Q: What does r²SCAN+rVV10 give for an inhibitor layer of (dimethylamino)dimethyl(3,3,3-trifluoropropyl)silane (bound by SiMe2(C2H4CF3)(NMe2) → SiC7H15NF3* + ½ H2) on clean (110) facet of Mo (surface cell area 1.54 nm²) (remark: this method missed its lab check on layers' densities and losses)?
A: The reaction energy per added molecule (from 0 to 0.7 per nm²) is -1.74 eV.

Task: estimate the optB88-vdW//r²SCAN+rVV10 result for an inhibitor layer of (dimethylamino)trimethylsilane (bound by SiMe3(NMe2) + H* → SiC3H9* + C2H7N) on hydroxylated monoclinic HfO2(-111), with 2.3 terminal OH and 2.3 bridging OH per nm² (1.31 nm² cell) (remark: r2SCAN+rVV10 missed its lab check on layers' densities and losses).
Answer: reaction energy per added molecule (from 0 to 0.8 per nm²) -1.05 eV

Task: estimate the RPBE//r²SCAN+rVV10 result for an inhibitor layer of butylphosphonic acid (bound by BuPO3H2 → PC4H10O3* + ½ H2) on clean c-TaN(100), distorted (surface cell area 1.54 nm²) (remark: r2SCAN+rVV10 missed its lab check on layers' densities and losses; its electronic state is in doubt; r2SCAN+rVV10's magnetism here may be an artefact).
Answer: reaction energy per added molecule (from 0 to 0.6 per nm²) -1.93 eV

Task: estimate the rev-vdW-DF2//r²SCAN+rVV10 result for an inhibitor layer of acetone (bound by acetone → C3H5O* + ½ H2) on clean TiN(100) (surface cell area 1.78 nm²) (remark: r2SCAN+rVV10 missed its lab check on layers' densities and losses).
Answer: reaction energy per added molecule (from 0 to 0.6 per nm²) -1.12 eV

Q: What does RPBE//r²SCAN+rVV10 give for an inhibitor layer of pinacolborane (bound by HBpin → BC6H12O2* + ½ H2) on clean (0001) facet of Ru (surface cell area 1.57 nm²) (remark: r2SCAN+rVV10 missed its lab check on layers' densities and losses)?
A: The reaction energy per added molecule (from 0 to 0.6 per nm²) is 0.28 eV.

Q: What does rev-vdW-DF2//r²SCAN+rVV10 give for an inhibitor layer of aniline (bound by aniline → C6H6N* + ½ H2) on clean (111) facet of Rh (surface cell area 0.99 nm²) (remark: r2SCAN+rVV10 missed its lab check on layers' densities and losses; its electronic state is in doubt)?
A: The reaction energy per added molecule (from 0 to 1 per nm²) is -2.06 eV.